First-principles data

AgAu₂CsSe₂ (space group #12), -0.8% isotropic strain within the (001) plane by DFT-HSE06 -> unit-cell parameter a 10.23 angstrom, b lattice parameter 6.513 angstrom, unit-cell edge length c 6.285 angstrom, density ρ 6.309 g cm⁻³, nearest-neighbor distance averaged over all atoms 2.680 angstrom, minimum first-shell distance around Ag 2.532 angstrom
Pt₃V₂Zn (space group #123), +0.8% isotropic strain within the (110) plane by DFT-r2SCAN -> atomic volume 14.2 A^3/atom
ordered Cs₀.₅Rb₀.₅CuF₃ (space group #97) by DFT-PBEsol -> atomic volume 15.2 A^3/atom
alpha-magnesium pyrovanadate, uniaxial [010] strain of -3%, laterally clamped by DFT-HSE06 -> calculated minimum vertical band gap 4.964 eV, energy relative to the unstrained structure 6.227 meV atom⁻¹, uniaxial stress (+ tensile, − compressive) -5.782 GPa
AsIn₃PSb (space group #156) by PET-OMAD-S+D3(BJ) (machine-learned potential) -> stiffness matrix element C44 18.65 GPa, Poisson's ratio (Voigt–Reuss–Hill average) 0.327, estimated Vickers hardness (empirical correlation) 3.276 GPa, longitudinal sound velocity v_l (polycrystalline) 3.888 km s⁻¹, isotropic aggregate V_S 1.970 km s⁻¹, θ_D^el 215.7 K
HfPt₂S₈Sn (space group #12) by DFT-PBEsol -> conduction-band effective mass 0.35 mₑ
ordered GaTe₀.₅S₀.₅ (space group #187), ordered, space group P3m1, 0% unlike pairs by rev-vdW-DF2 -> atomic volume 26.1 A^3/atom
Ga₃Mn₂ (space group #164), -1.2% isotropic strain within the (0001) plane by MS2 -> total magnetic moment per atom 0.70 Bohr magnetons per atom
BaYAg4 (space group F-43m) by DFT-PBEsol -> reflectivity at 589 nm 58.77 %, n(589 nm) 1.883, 589 nm extinction coefficient 3.156, n(193 nm) 0.877, 193 nm extinction coefficient 1.599
C₄₀H₂₄S₂ (space group #2), at 3 gigapascals by rVV10 -> conduction-band effective mass 0.48 mₑ
Fe7Pt (space group Cmmm), +1% biaxial strain in the (010) plane by DFT-PBEsol -> unit-cell parameter a 2.881 angstrom, b lattice parameter 4.112 angstrom, unit-cell edge length c 16.06 angstrom, density ρ 10.23 g cm⁻³, nearest-neighbor distance averaged over all atoms 2.430 angstrom, minimum first-shell distance around Fe 2.409 angstrom
IrLaPdSb₂ (space group #129) by vdW-DF2 -> calculated E_gap 0.00 eV
PdNi8CuSn2 (space group P3m1) by DFT-HSE06 -> atomic volume 12.4 A^3/atom
BiTa₂Ti (space group #63) by DFT-PBEsol -> DOS within ~0.2 eV of E_F 0.821 states/eV per atom
LiAs3O8 (space group C2/m) by DFT-PBEsol -> calculated minimum vertical band gap 1.485 eV
ordered Sn₀.₂₅Ge₀.₅Si₀.₂₅Te₂ (space group #81) by MACE-MPA-0 (machine-learned potential) -> stiffness matrix element C44 10.26 GPa, Poisson's ratio (Voigt–Reuss–Hill average) 0.310, longitudinal sound velocity v_l (polycrystalline) 2.115 km s⁻¹, isotropic aggregate V_S 1.110 km s⁻¹, θ_D^el 111.7 K
Ti2Pt3 (space group Immm) by SCAN+rVV10 -> calculated E_gap 0.00 eV
BaLi₄Sb₂ (space group #166) by DFT-r2SCAN -> atomic volume 24.8 A^3/atom
CuAuAl2Se4 (space group I-4), at 2 GPa by MACE-MPA-0 (machine-learned potential) -> atomic volume 22.9 A^3/atom
ordered ZrS₀.₂Se₁.₈ (space group #156), at 1.5 gigapascals by r2SCAN+rVV10 -> atomic volume 24.3 A^3/atom
Al₃As₇B₂In₂ (space group #160) by TM -> atomic volume 21.5 A^3/atom
AsBiLa₂ (space group #123), at 0.5 gigapascals by AM05 -> atomic volume 31.8 A^3/atom
Bi₂Hf₂NiRu (space group #122) by mBJ -> conduction-band effective mass 0.58 mₑ
ordered Hg₀.₅Zn₀.₅S (space group #160) by DFT-r2SCAN -> atomic volume 22.6 A^3/atom
Cr₄Cu₃LuO₁₂ (space group #204) by SevenNet-0 (machine-learned potential) (remark: without LO-TO splitting) -> top zone-centre optical mode 538 cm^-1
Gd₂MoO₂ (space group #139), under uniaxial strain of +1% in the [001] direction by DFT-PBEsol -> DOS within ~0.2 eV of E_F 0.756 states/eV per atom, spin polarisation in the vicinity of the Fermi level -76.95 %, maximum atom-resolved spin moment 6.802 μB, energy relative to the unstrained structure 0.422 meV atom⁻¹, uniaxial stress (+ tensile, − compressive) 0.553 GPa
Cl₈Cs₂Hg₂Pd (space group #12), at the lattice parameters of Rb₂PdHg₂Cl₈ by DFT-PBEsol (remark: doubtful) -> conduction-band effective mass 1.77 mₑ
FeMn₄Pd₄ (space group #12) by PET-OMat-S (machine-learned potential) (remark: not the ground state) -> B_0 115 GPa
ordered Mg₀.₂Cd₀.₄Hg₀.₄Te (space group #119), under uniaxial strain of -2% in the [001] direction by MS2 -> calculated E_gap 0.50 eV
B₂CoMn (space group #26), at 6 gigapascals by PBEsol+DMFT -> largest paramagnetic-state d-shell local moment at long times 0.994 μB, maximum instantaneous local moment of a d shell 2.123 μB, m*/m_band 1.924
Ni2Si3Ge (space group Pn-3m) by MS-PBEl (remark: doubtful: it includes the strain energy of another functional's geometry) -> enthalpy of formation -0.24 eV per atom
BaAl2Mn2O8 (space group P-3) by revPBE0 -> calculated E_gap 3.24 eV